Ca2Zn4SnGe3 (P-4m2); r2SCAN; density of states at the Fermi level 0.15 per eV per atom
Rh<sub>3</sub>Zr<sub>2</sub>Sc<sub>2</sub> (R-3m, #166); r2SCAN; incompressibility 128 GPa
Nb<sub>2</sub>SrO<sub>4</sub> (Pbcm, #57); r2SCAN shifted to the HSE06 gap; refractive index extrapolated to infinite wavelength 2.71; high-frequency relative permittivity 7.33; refractive index at a wavelength of 589 nm 3.10; birefringence Δn at long wavelengths 0.776; optical anisotropy Δn (589 nm) 1.182; E<sub>onset</sub> (direct absorption, α = 1/μm) 2.45 eV
GaAu<sub>2</sub>Ba<sub>2</sub> (C2/m, #12); r2SCAN; free-carrier plasma frequency 2.35 eV; rms band velocity at the Fermi level 3.29 ×10⁵ m/s; bulk resistivity × electron mean free path 32.9 ×10⁻¹⁶ Ω m²; minimum plasma energy ħω_p 1.68 eV; max. plasma freq. 2.77 eV; ρ × λ (best axis) 28.1 ×10⁻¹⁶ Ω m²